Calculated properties

With WC, we obtain for the neutral zinc vacancy (site 3 of 3) in Hg₂MgTe₆Zn₃ (#156) (48-atom cell, from the pure elements) (remark: doubtful: it includes the strain energy of another functional's geometry) a defect formation enthalpy ΔHf of 1.91 eV.
Calculations on neutral interstitial manganese in Ge₄La₂MnZn₃ (#115) (30-atom cell, from the pure elements) with DFT-r2SCAN yield a defect formation enthalpy ΔHf of 2.24 eV.
With DFT-PBEsol, we obtain for the neutral calcium vacancy (site 1 of 3) in Ca₅MgS₆ (#12) (36-atom cell, from the pure elements) a defect formation enthalpy ΔHf of 7.28 eV.
With DFT-r2SCAN, we obtain for the neutral indium vacancy (site 1 of 3) in In₆Pt (#123) (28-atom cell, Pt-rich) a defect formation enthalpy ΔHf of -0.23 eV.
Calculations on the neutral hydrogen interstitial in Bi₂Sr₃ (#167) (30-atom cell, Bi-rich) with DFT-HSE06 (remark: doubtful: it includes the strain energy of another functional's geometry) yield a defect formation enthalpy ΔHf of 0.92 eV.
Calculations on the neutral vanadium vacancy (site 5 of 5) in CuGe₃V₁₂ (#47) (32-atom cell, from the pure elements) with DFT-r2SCAN yield a defect formation enthalpy ΔHf of 2.12 eV.
Calculations on a neutral Ar interstitial in ZnIn3AsSe4 (P1) (36-atom cell, from the pure elements) with r2SCAN+D3(BJ)-ATM (remark: doubtful: it includes the strain energy of another functional's geometry) yield a defect formation enthalpy ΔHf of 2.19 eV.
Calculations on the neutral tellurium vacancy (next to 4 Mg) in Mg₃S₄Te₂Zn₃ (#156) (36-atom cell, from the pure elements) with PET-OMAD-S (machine-learned potential) yield a defect formation enthalpy ΔHf of 2.03 eV.